Relaxed structures from a DFT study of these cases:
- P on Si's site with added H near the interface of SiO2 on the polar faces of 4H-SiC
- P on Si's site near the interface of SiO2 on the polar faces of 4H-SiC

They can include metastable forms and reference structures, such as a clean host or a free molecule. Learned potentials proposed many of the starting structures, and made any amorphous part.

A periodic cell (C91H9O63PSi119), relaxed in r2SCAN:
283
Lattice="11.0972 0 0 -0.4268 11.089 0 -0.8096 0.6209 25.9901" pbc="T T T"
C 4.058 4.625 0.495
C 4.931 1.619 0.621
C 3.171 7.623 0.638
C 7.948 1.04 0.725
C 1.874 2.376 0.746
C 0.962 5.295 0.718
C 6.151 6.858 0.701
C 8.266 9.025 0.693
C 2.307 10.554 0.745
C 10.839 0.107 0.757
C 9.998 3.048 0.775
C 7.021 3.885 0.776
C 9.173 6.062 0.808
C 0.173 8.284 0.796
C 5.295 9.808 0.772
Si 3.619 2.886 1.208
Si 2.746 5.846 1.154
Si 6.582 2.168 1.337
Si 5.728 5.125 1.288
Si 7.844 7.319 1.343
Si 4.871 8.08 1.33
Si 1.886 8.813 1.333
Si 7.022 10.318 1.255
Si 4.023 11.036 1.344
Si 1.447 0.655 1.365
Si 0.592 3.573 1.369
Si 8.725 4.313 1.382
Si -0.236 6.58 1.424
Si 9.971 9.495 1.366
Si 9.62 1.361 1.481
C 3.601 2.889 3.147
C 2.731 5.835 3.117
C 6.573 2.145 3.228
C 5.708 5.105 3.191
C 7.858 7.314 3.229
C 4.861 8.067 3.215
C 1.884 8.8 3.225
C 7.014 10.307 3.182
C 4.015 11.029 3.229
C 1.448 0.663 3.25
C 9.58 1.382 3.32
C 0.597 3.602 3.253
C 8.716 4.351 3.258
C -0.241 6.565 3.281
C 9.98 9.515 3.252
Si 6.149 0.422 3.848
Si 3.163 1.172 3.842
Si 5.286 3.379 3.83
Si 2.319 4.117 3.807
Si 7.417 5.588 3.846
Si 4.426 6.334 3.813
Si 1.476 7.065 3.84
Si 6.572 8.566 3.827
Si 0.188 1.889 3.91
Si 8.276 2.626 3.88
Si 10.424 4.838 3.883
Si 9.562 7.799 3.879
Si 3.584 9.301 3.853
Si 0.597 10.021 3.869
Si 8.705 10.746 3.887
C 6.139 0.41 5.745
C 5.281 3.372 5.735
C 2.312 4.117 5.726
C 7.413 5.589 5.742
C 4.421 6.335 5.721
C 1.462 7.067 5.742
C 6.561 8.559 5.73
C 3.152 1.166 5.751
C 0.17 1.892 5.79
C 8.268 2.625 5.766
C 10.414 4.844 5.767
C 9.557 7.802 5.766
C 3.575 9.298 5.751
C 0.59 10.026 5.768
C 8.695 10.75 5.773
Si 5.697 5.102 6.348
Si 1.449 0.663 6.398
Si 9.548 1.39 6.382
Si 6.554 2.13 6.368
Si 3.579 2.885 6.377
Si 0.608 3.623 6.379
Si 8.698 4.355 6.368
Si 2.728 5.835 6.372
Si -0.247 6.573 6.369
Si 7.836 7.321 6.354
Si 4.851 8.061 6.356
Si 1.873 8.794 6.38
Si 9.98 9.527 6.393
Si 6.985 10.272 6.384
Si 4.003 11.021 6.378
C 5.685 5.102 8.234
C 7.825 7.327 8.233
C 1.437 0.666 8.295
C 9.539 1.386 8.262
C 6.543 2.12 8.256
C 3.571 2.88 8.281
C 0.603 3.624 8.265
C 8.694 4.353 8.251
C 2.713 5.833 8.274
C -0.253 6.579 8.252
C 4.843 8.059 8.254
C 1.861 8.795 8.275
C 9.972 9.532 8.283
C 6.977 10.275 8.28
C 3.993 11.018 8.278
Si 6.954 3.852 8.831
Si 9.122 6.109 8.83
Si 7.836 0.912 8.912
Si 4.841 1.648 8.931
Si 1.867 2.397 8.928
Si 9.998 3.1 8.861
Si 3.988 4.603 8.91
Si 1.006 5.343 8.92
Si 6.122 6.823 8.865
Si 3.137 7.559 8.898
Si 0.153 8.298 8.908
Si 8.258 9.042 8.895
Si 5.267 9.782 8.901
Si 2.29 10.519 8.913
Si 10.391 11.26 8.916
C 10 3.086 10.731
C 6.94 3.842 10.682
C 9.11 6.117 10.688
C 7.832 0.914 10.832
C 1.856 2.406 10.839
C 3.982 4.606 10.82
C 0.99 5.344 10.843
C 6.113 6.821 10.758
C 3.125 7.559 10.8
C 0.138 8.295 10.809
C 8.249 9.041 10.798
C 5.26 9.78 10.806
C 2.28 10.52 10.806
C -0.718 11.265 10.818
C 4.832 1.648 10.862
Si 8.682 4.349 11.115
Si 1.424 0.67 11.421
Si 6.557 2.159 11.445
Si 5.719 5.083 11.371
Si -0.32 6.568 11.434
Si 7.821 7.298 11.362
Si 4.832 8.046 11.389
Si 1.844 8.796 11.423
Si 9.96 9.537 11.429
Si 6.97 10.271 11.419
Si 9.537 1.413 11.479
Si 3.55 2.897 11.502
Si 0.551 3.617 11.48
Si 2.708 5.841 11.46
Si 3.977 10.996 11.472
C 8.682 4.346 12.842
C 5.758 5.068 13.244
C 1.426 0.67 13.278
C 7.789 7.3 13.278
C 4.857 8.04 13.301
C 1.829 8.791 13.301
C 9.956 9.551 13.317
C 6.952 10.226 13.332
C 6.574 2.165 13.367
C 0.507 3.624 13.443
C 2.724 5.866 13.373
C -0.381 6.555 13.356
C 3.978 10.976 13.397
C 9.517 1.428 13.478
C 3.533 2.916 13.466
Si 7.557 5.425 13.814
P 6.52 8.506 13.84
Si 8.296 2.877 13.905
Si 10.129 4.797 13.888
Si 4.507 6.279 13.914
Si 1.356 7.079 13.935
Si 9.483 7.842 13.937
Si 0.573 10.042 13.913
Si 6.11 0.436 13.984
Si 3.117 1.141 13.969
Si 0.178 1.861 14.028
Si 5.3 3.402 13.955
Si 3.509 9.221 14.023
Si 8.672 10.739 14.02
Si 2.201 4.194 14.072
C 8.639 4.412 15.169
H 6.513 8.497 15.291
H 1.225 7.163 15.388
O 4.835 6.179 15.526
O 9.264 7.949 15.544
O 6.066 0.507 15.589
O 2.943 1.003 15.595
O 5.51 3.637 15.569
O 3.368 8.929 15.625
O 0.641 10.2 15.555
O 8.637 10.484 15.642
O 0.426 1.644 15.677
O 1.992 4.493 15.686
Si 1.529 0.524 16.257
H 8.603 4.454 16.254
Si 5.223 4.925 16.516
Si 8.52 9.072 16.494
O 6.991 8.679 16.789
Si 6.279 0.917 17.143
H 10.434 1.754 17.086
Si 2.443 5.152 17.118
O 2.537 6.763 17.085
Si 3.221 8.249 17.131
O 7.5 1.979 17.267
O 3.922 4.574 17.398
O 6.336 5.272 17.622
O 4.932 1.649 17.689
O 4.714 8.191 17.69
O 1.265 11.483 17.845
O 10.035 1.505 17.931
O 9.286 9.035 17.912
O 6.211 10.679 17.939
O 2.196 9.105 18.045
O 1.559 4.598 18.35
Si 5.961 9.08 18.331
Si 8.668 2.214 18.371
O 8.878 3.825 18.504
O 9.142 6.505 18.721
Si 1.619 10.316 18.959
Si 8.676 8.032 19.058
Si 4.635 2.271 19.163
Si 5.969 5.101 19.242
O 7.083 8.217 19.196
O 3.062 2.619 19.335
O 5.513 3.573 19.482
Si 8.823 5.114 19.486
Si 1.945 3.72 19.678
H 4.956 6.058 19.676
O 5.068 9.533 19.722
O 8.218 1.526 19.767
O 0.254 10.044 19.77
O 7.332 5.275 20.091
O 2.716 10.664 20.097
O 5.137 1.157 20.206
O 0.591 3.008 20.208
O 9.349 8.471 20.449
Si 4.314 10.692 20.487
O 9.862 4.871 20.693
O 2.472 4.698 20.888
Si -0.839 9.717 20.909
Si 8.734 1.174 21.255
Si -0.452 3.599 21.313
O 9.309 10.982 21.27
O 9.608 2.456 21.744
O 1.07 6.728 21.786
O 4.713 10.581 22.072
O 7.434 0.954 22.214
Si 1.681 5.275 22.185
O -0.092 9.129 22.23
O 0.466 4.221 22.52
Si 0.227 7.664 22.806
Si 5.675 11.498 22.996
O 9.976 6.833 23.216
O 2.569 5.515 23.515
O 5.182 1.506 23.738
O 8.822 4.471 24.089
O 1.161 7.854 24.123
O 4.16 3.688 24.222
O 9.739 2.034 24.324
O 5.104 5.987 24.32
O 3.945 8.185 24.279
O 6.681 8.247 24.282
O 2.372 10.103 24.325
O 8.721 10.364 24.335
O 6.18 10.67 24.289
O -0.006 11.265 24.327
O 2.621 1.584 24.358
Si 9.585 5.887 24.459
Si 3.708 5.161 24.603
Si 4.096 2.176 24.706
Si 5.328 7.513 24.82
Si 2.452 8.555 24.782
Si 7.317 9.674 24.824
Si 1.495 11.319 24.888
Si 9.624 11.63 24.881
Si 8.773 3.132 25.033
O 7.407 2.163 25.316
O -0.109 5.641 25.284
O 8.544 6.766 25.352
H 0.977 3.006 25.641
H 6.242 4.495 25.672
H -0.659 8.859 25.69
H 4.457 10.436 25.668

A periodic cell (C91H9O63PSi119, charge +2), relaxed in r2SCAN:
283
Lattice="11.0972 0 0 -0.4268 11.089 0 -0.8096 0.6209 25.9901" pbc="T T T"
C 4.065 4.632 0.501
C 4.935 1.631 0.639
C 3.175 7.623 0.624
C 7.962 1.039 0.729
C 0.974 5.299 0.72
C 6.162 6.861 0.696
C 8.28 9.024 0.697
C 2.319 10.557 0.749
C 10.852 0.11 0.755
C 1.888 2.38 0.752
C 10.014 3.049 0.776
C 7.034 3.887 0.773
C 9.185 6.064 0.809
C 0.185 8.286 0.797
C 5.305 9.813 0.777
Si 3.628 2.895 1.222
Si 2.756 5.851 1.158
Si 6.597 2.172 1.338
Si 5.741 5.128 1.286
Si 7.856 7.318 1.344
Si 4.88 8.082 1.324
Si 1.898 8.816 1.331
Si 7.035 10.319 1.258
Si 1.46 0.659 1.367
Si 0.606 3.576 1.371
Si 8.739 4.314 1.38
Si -0.223 6.583 1.425
Si 9.986 9.497 1.367
Si 4.034 11.04 1.35
Si 9.634 1.362 1.484
C 2.75 5.84 3.122
C 6.594 2.149 3.231
C 3.619 2.896 3.158
C 5.728 5.109 3.192
C 7.876 7.316 3.232
C 4.878 8.069 3.214
C 1.904 8.803 3.227
C 7.034 10.309 3.186
C 4.034 11.034 3.235
C 1.467 0.666 3.254
C 9.601 1.386 3.325
C 0.618 3.607 3.257
C 8.735 4.354 3.259
C -0.222 6.569 3.284
C 10 9.519 3.254
Si 6.17 0.426 3.847
Si 3.183 1.177 3.843
Si 5.308 3.384 3.83
Si 2.339 4.123 3.809
Si 7.438 5.591 3.844
Si 4.447 6.338 3.812
Si 1.496 7.07 3.84
Si 6.591 8.569 3.824
Si 0.209 1.893 3.909
Si 8.297 2.63 3.879
Si 10.444 4.841 3.881
Si 9.582 7.802 3.877
Si 3.605 9.305 3.852
Si 0.619 10.025 3.867
Si 8.726 10.749 3.885
C 5.309 3.377 5.742
C 2.339 4.123 5.733
C 7.439 5.593 5.746
C 4.45 6.34 5.727
C 1.49 7.072 5.747
C 6.588 8.563 5.734
C 6.167 0.415 5.75
C 3.18 1.171 5.756
C 0.197 1.896 5.794
C 8.294 2.63 5.77
C 10.44 4.848 5.771
C 9.583 7.806 5.769
C 3.604 9.302 5.756
C 0.62 10.029 5.772
C 8.722 10.754 5.777
Si 5.726 5.107 6.348
Si 7.863 7.325 6.348
Si 1.478 0.668 6.392
Si 9.576 1.395 6.377
Si 6.582 2.136 6.366
Si 3.608 2.891 6.374
Si 0.636 3.627 6.373
Si 8.725 4.359 6.365
Si 2.758 5.842 6.37
Si -0.22 6.576 6.363
Si 4.88 8.064 6.353
Si 1.904 8.797 6.377
Si 10.009 9.531 6.385
Si 7.013 10.277 6.378
Si 4.032 11.026 6.374
C 5.721 5.107 8.246
C 7.859 7.331 8.239
C 1.473 0.672 8.296
C 9.572 1.393 8.265
C 6.577 2.126 8.264
C 3.607 2.886 8.288
C 0.637 3.629 8.267
C 8.726 4.358 8.259
C 2.752 5.842 8.284
C -0.219 6.582 8.255
C 4.881 8.063 8.264
C 1.901 8.798 8.283
C 10.009 9.537 8.284
C 7.01 10.28 8.286
C 4.028 11.023 8.285
Si 6.988 3.856 8.834
Si 9.157 6.113 8.823
Si 7.869 0.918 8.905
Si 4.876 1.654 8.929
Si 1.903 2.403 8.92
Si 10.033 3.108 8.852
Si 4.025 4.608 8.91
Si 1.046 5.347 8.909
Si 6.158 6.826 8.864
Si 3.181 7.565 8.901
Si 0.193 8.302 8.895
Si 8.296 9.047 8.88
Si 5.3 9.787 8.895
Si 2.325 10.525 8.907
Si -0.668 11.268 8.902
C 10.039 3.098 10.729
C 6.977 3.843 10.699
C 9.152 6.122 10.695
C 7.869 0.917 10.846
C 1.897 2.413 10.841
C 4.027 4.611 10.833
C 1.042 5.348 10.838
C 6.158 6.824 10.78
C 3.184 7.569 10.832
C 0.187 8.298 10.803
C 8.294 9.046 10.796
C 5.3 9.787 10.82
C 2.32 10.528 10.809
C -0.675 11.276 10.81
C 4.871 1.653 10.874
Si 8.719 4.353 11.114
Si 7.868 7.306 11.341
Si 1.465 0.681 11.412
Si 5.759 5.082 11.382
Si -0.264 6.567 11.404
Si 4.896 8.059 11.396
Si 1.889 8.807 11.417
Si 10.014 9.547 11.393
Si 7.011 10.27 11.392
Si 9.582 1.426 11.453
Si 6.592 2.159 11.454
Si 3.588 2.903 11.503
Si 0.595 3.624 11.466
Si 2.756 5.844 11.46
Si 4.01 11.007 11.469
C 8.72 4.353 12.846
C 1.466 0.681 13.278
C 5.803 5.07 13.273
C -0.314 6.545 13.324
C 7.843 7.319 13.311
C 1.879 8.799 13.302
C 10.011 9.561 13.289
C 6.999 10.212 13.35
C 6.612 2.157 13.407
C 0.549 3.634 13.434
C 2.78 5.877 13.384
C 4.958 8.065 13.417
C 4.011 10.987 13.406
C 9.563 1.447 13.456
C 3.569 2.925 13.483
Si 7.6 5.414 13.832
P 6.626 8.524 13.808
Si 8.339 2.881 13.908
Si 10.179 4.797 13.879
Si 4.555 6.272 13.941
Si 1.409 7.085 13.925
Si 9.589 7.836 13.858
Si 0.623 10.057 13.902
Si 8.737 10.773 13.939
Si 6.132 0.429 13.999
Si 3.145 1.155 13.979
Si 0.22 1.877 14.018
Si 5.331 3.4 13.981
Si 3.538 9.253 14.034
Si 2.235 4.203 14.072
C 8.696 4.416 15.18
H 1.246 7.173 15.373
O 9.446 7.925 15.5
O 2.955 1.003 15.609
O 5.52 3.632 15.606
O 4.867 6.197 15.566
O 6.883 8.532 15.586
O 3.354 8.954 15.641
O 0.645 10.207 15.553
O 8.654 10.501 15.581
O 5.655 11.449 15.615
O 0.434 1.66 15.674
O 1.982 4.515 15.682
H 6.095 8.345 16.157
Si 8.544 9.035 16.215
Si 1.527 0.54 16.252
H 8.668 4.453 16.266
Si 5.208 4.917 16.544
H 10.433 1.822 17.143
Si 2.409 5.155 17.123
O 2.512 6.777 17.104
Si 3.14 8.27 17.119
Si 6.239 0.747 17.176
O 7.454 1.796 17.306
O 3.889 4.577 17.4
O 4.69 8.235 17.645
O 6.287 5.307 17.671
O 4.884 1.423 17.75
O 8.693 8.945 17.764
O 1.219 11.485 17.845
O 6.148 10.41 17.909
O 10.005 1.508 17.95
O 2.214 9.141 18.107
O 1.512 4.62 18.348
Si 8.606 2.152 18.399
O 8.73 3.774 18.518
O 8.927 6.478 18.72
Si 5.589 9.099 18.696
Si 8.372 7.962 19.036
Si 1.488 10.322 18.976
Si 4.548 2.205 19.145
O 6.76 8.079 19.133
O 2.992 2.615 19.249
Si 5.889 5.024 19.273
O 5.505 3.464 19.374
Si 8.708 5.06 19.509
O 0.06 9.946 19.616
Si 1.889 3.716 19.667
H 4.828 5.912 19.737
O 8.149 1.438 19.773
O 4.725 9.542 19.947
O 0.53 3.005 20.185
O 7.23 5.213 20.155
O 2.452 10.706 20.233
O 4.951 1.157 20.295
O 9.052 8.577 20.332
O 9.815 4.87 20.652
Si 4.014 10.777 20.71
Si -0.98 9.688 20.84
O 2.453 4.65 20.887
Si 8.676 1.161 21.28
Si -0.503 3.6 21.304
O 9.283 10.996 21.286
O 9.523 2.477 21.711
O 1.058 6.694 21.751
O -0.192 9.034 22.084
O 7.36 0.912 22.204
Si 1.665 5.25 22.186
O 4.543 10.647 22.225
O 0.428 4.21 22.498
Si 0.21 7.633 22.768
Si 5.636 11.519 23.079
O 9.971 6.801 23.198
O 2.543 5.518 23.513
O 5.219 1.57 23.813
O 8.838 4.462 24.089
O 1.155 7.904 24.055
O 4.116 3.7 24.217
O 9.76 2.03 24.305
O 5.091 5.989 24.31
O 3.946 8.184 24.265
O 6.685 8.246 24.271
O 2.389 10.113 24.324
O 8.715 10.372 24.323
O 6.168 10.655 24.317
O 0.002 11.241 24.322
O 2.626 1.582 24.357
Si 9.591 5.879 24.468
Si 3.691 5.176 24.608
Si 4.078 2.204 24.742
Si 5.33 7.512 24.816
Si 2.452 8.56 24.765
Si 7.326 9.665 24.835
Si 1.502 11.318 24.894
Si 9.635 11.626 24.879
Si 8.798 3.123 25.036
O 7.443 2.142 25.32
O -0.092 5.663 25.28
O 8.55 6.765 25.35
H 0.996 3.012 25.646
H 6.257 4.497 25.668
H -0.645 8.86 25.691
H 4.461 10.442 25.675

A periodic cell (C91H9O63PSi119, charge +2), relaxed in r2SCAN:
283
Lattice="11.0972 0 0 -0.4268 11.089 0 -0.8096 0.6209 25.9901" pbc="T T T"
C 4.067 4.637 0.501
C 4.939 1.635 0.64
C 3.175 7.627 0.622
C 7.964 1.043 0.733
C 0.976 5.303 0.722
C 6.163 6.865 0.695
C 8.281 9.031 0.696
C 2.322 10.563 0.749
C 10.855 0.116 0.755
C 1.891 2.385 0.753
C 10.017 3.054 0.777
C 7.037 3.893 0.774
C 9.187 6.069 0.81
C 0.188 8.292 0.797
C 5.309 9.818 0.775
Si 3.631 2.9 1.225
Si 2.758 5.855 1.162
Si 6.601 2.178 1.343
Si 5.744 5.133 1.288
Si 7.858 7.324 1.345
Si 4.882 8.087 1.325
Si 1.9 8.821 1.334
Si 7.037 10.324 1.263
Si 1.464 0.664 1.37
Si 0.61 3.581 1.375
Si 8.741 4.32 1.384
Si -0.221 6.588 1.428
Si 9.988 9.503 1.369
Si 4.038 11.045 1.353
Si 9.637 1.368 1.488
C 2.753 5.847 3.122
C 6.597 2.155 3.234
C 3.623 2.902 3.159
C 5.732 5.115 3.193
C 7.879 7.323 3.232
C 4.881 8.076 3.213
C 1.908 8.809 3.227
C 7.037 10.315 3.188
C 4.038 11.04 3.236
C 1.472 0.672 3.256
C 9.605 1.392 3.327
C 0.622 3.613 3.259
C 8.739 4.36 3.261
C -0.218 6.576 3.285
C 10.004 9.526 3.255
Si 3.187 1.183 3.847
Si 5.313 3.39 3.834
Si 2.343 4.13 3.812
Si 7.441 5.598 3.847
Si 4.451 6.345 3.815
Si 1.5 7.076 3.843
Si 6.595 8.575 3.828
Si 6.174 0.433 3.852
Si 0.213 1.9 3.913
Si 8.301 2.637 3.883
Si 10.448 4.848 3.885
Si 9.585 7.808 3.88
Si 3.609 9.311 3.855
Si 0.623 10.03 3.871
Si 8.729 10.755 3.89
C 5.314 3.385 5.744
C 2.344 4.131 5.735
C 7.444 5.601 5.747
C 4.455 6.348 5.728
C 1.495 7.079 5.748
C 6.592 8.571 5.736
C 6.171 0.423 5.753
C 3.185 1.178 5.759
C 0.202 1.903 5.795
C 8.299 2.637 5.772
C 10.444 4.856 5.772
C 9.587 7.813 5.771
C 3.609 9.309 5.758
C 0.624 10.036 5.774
C 8.727 10.761 5.779
Si 1.483 0.675 6.396
Si 9.581 1.402 6.381
Si 6.588 2.143 6.37
Si 3.614 2.899 6.378
Si 0.641 3.635 6.376
Si 8.729 4.367 6.368
Si 5.731 5.115 6.352
Si 2.764 5.85 6.375
Si -0.214 6.585 6.366
Si 7.867 7.333 6.353
Si 4.886 8.072 6.359
Si 1.909 8.804 6.382
Si 10.014 9.538 6.39
Si 7.017 10.284 6.384
Si 4.037 11.032 6.38
C 5.727 5.117 8.248
C 7.864 7.341 8.242
C 1.479 0.68 8.298
C 9.578 1.401 8.267
C 6.582 2.135 8.267
C 3.613 2.894 8.29
C 0.643 3.638 8.267
C 8.731 4.367 8.26
C 2.76 5.851 8.287
C -0.212 6.592 8.257
C 4.887 8.072 8.268
C 1.908 8.806 8.287
C 10.014 9.546 8.287
C 7.016 10.289 8.29
C 4.034 11.03 8.29
Si 6.992 3.865 8.838
Si 9.163 6.123 8.826
Si 7.874 0.926 8.909
Si 4.882 1.661 8.932
Si 1.909 2.411 8.921
Si 10.039 3.117 8.852
Si 4.033 4.617 8.913
Si 1.054 5.356 8.91
Si 6.164 6.837 8.874
Si 3.19 7.575 8.911
Si 0.199 8.311 8.9
Si 8.301 9.056 8.889
Si 5.308 9.794 8.906
Si 2.33 10.533 8.912
Si -0.662 11.277 8.905
C 10.046 3.108 10.729
C 6.983 3.854 10.702
C 9.158 6.132 10.691
C 7.877 0.928 10.846
C 1.904 2.422 10.841
C 4.035 4.621 10.835
C 1.05 5.357 10.835
C 6.165 6.835 10.787
C 3.196 7.581 10.84
C 0.195 8.309 10.808
C 8.3 9.056 10.8
C 5.309 9.795 10.829
C 2.324 10.537 10.815
C -0.669 11.286 10.815
C 4.878 1.66 10.876
Si 8.726 4.365 11.113
Si 1.471 0.691 11.415
Si 5.766 5.096 11.391
Si -0.258 6.575 11.4
Si 7.875 7.315 11.357
Si 4.909 8.07 11.433
Si 1.9 8.814 11.425
Si 10.017 9.557 11.4
Si 7.021 10.281 11.41
Si 9.587 1.437 11.451
Si 6.599 2.17 11.454
Si 3.597 2.912 11.498
Si 0.602 3.635 11.46
Si 2.765 5.855 11.462
Si 4.016 11.011 11.473
C 8.727 4.364 12.845
C 1.471 0.695 13.29
C 5.81 5.083 13.285
C -0.302 6.552 13.315
C 7.86 7.325 13.297
C 1.891 8.809 13.312
C 10.017 9.575 13.297
C 7.015 10.232 13.348
C 6.616 2.168 13.408
C 0.558 3.646 13.432
C 2.788 5.885 13.382
C 4.981 8.078 13.438
C 4.014 10.989 13.41
C 9.572 1.463 13.469
C 3.577 2.933 13.472
Si 7.611 5.441 13.826
Si 8.34 2.898 13.9
Si 10.187 4.812 13.872
Si 1.416 7.09 13.918
Si 9.598 7.838 13.857
P 6.665 8.538 13.912
Si 0.631 10.062 13.903
Si 8.74 10.788 13.948
Si 6.143 0.428 13.981
Si 3.16 1.166 13.968
Si 0.226 1.897 14.006
Si 5.335 3.411 13.98
Si 4.562 6.294 13.951
Si 2.249 4.211 14.06
Si 3.559 9.242 14.062
C 8.704 4.432 15.175
H 1.24 7.168 15.364
O 9.484 7.945 15.494
O 6.929 8.576 15.501
O 2.965 1.038 15.606
O 5.485 3.619 15.615
O 4.805 6.175 15.579
O 0.657 10.232 15.557
O 8.691 10.536 15.626
O 5.629 11.453 15.598
O 0.427 1.683 15.707
O 1.995 4.479 15.679
O 3.339 8.944 15.673
Si 8.439 8.988 16.139
Si 1.56 0.549 16.247
H 8.677 4.487 16.259
Si 5.176 4.913 16.543
H 9.472 0.632 16.934
H 10.483 1.832 16.863
Si 2.382 5.133 17.121
O 2.401 6.751 17.108
Si 3.064 8.234 17.131
Si 6.104 0.662 17.168
O 7.289 1.765 17.367
O 3.872 4.595 17.441
O 9.773 1.414 17.47
O 4.755 1.338 17.74
O 6.289 5.255 17.66
O 8.631 8.935 17.706
O 4.525 8.122 17.802
O 1.606 0.43 17.85
O 6.043 10.342 17.889
O 2.093 9.133 18.064
O 1.476 4.555 18.329
Si 8.472 2.159 18.359
O 8.844 3.711 18.468
O 8.918 6.453 18.685
Si 5.53 9.008 18.689
Si 8.344 7.949 18.972
Si 1.459 10.324 18.962
Si 4.512 2.149 19.137
O 6.736 8.015 19.108
Si 5.894 4.949 19.248
O 2.971 2.58 19.277
O 5.518 3.38 19.312
Si 8.741 5.037 19.467
O 0.02 10.013 19.617
O 8.302 1.347 19.711
Si 1.865 3.683 19.661
H 4.859 5.824 19.782
O 4.777 9.504 20.003
O 7.263 5.078 20.105
O 0.504 2.949 20.168
O 2.462 10.668 20.2
O 4.96 1.113 20.279
O 9.04 8.571 20.266
O 9.843 4.847 20.608
Si 4.019 10.735 20.708
Si -1.001 9.66 20.83
O 2.424 4.62 20.875
Si 8.686 1.126 21.291
Si -0.509 3.573 21.297
O 9.268 10.954 21.338
O 9.492 2.47 21.698
O 1.05 6.664 21.747
O 7.323 0.91 22.138
O -0.199 8.994 22.052
Si 1.657 5.223 22.186
O 4.506 10.651 22.242
O 0.419 4.177 22.489
Si 0.211 7.609 22.764
Si 5.62 11.519 23.066
O 9.969 6.785 23.194
O 2.537 5.492 23.507
O 5.229 1.581 23.808
O 1.161 7.899 24.041
O 8.837 4.459 24.088
O 4.129 3.703 24.221
O 9.753 2.029 24.298
O 5.085 5.996 24.303
O 3.945 8.19 24.263
O 6.682 8.254 24.271
O 2.38 10.113 24.321
O 8.723 10.372 24.324
O 6.187 10.666 24.293
O 0.006 11.254 24.319
O 2.637 1.583 24.355
Si 9.588 5.877 24.474
Si 3.692 5.176 24.61
Si 4.087 2.207 24.746
Si 5.328 7.518 24.817
Si 2.45 8.562 24.764
Si 7.33 9.671 24.834
Si 1.505 11.324 24.896
Si 9.639 11.63 24.883
Si 8.797 3.123 25.041
O 7.443 2.146 25.323
O -0.092 5.669 25.281
O 8.546 6.766 25.349
H 0.999 3.017 25.647
H 6.259 4.501 25.669
H -0.643 8.866 25.691
H 4.465 10.448 25.672
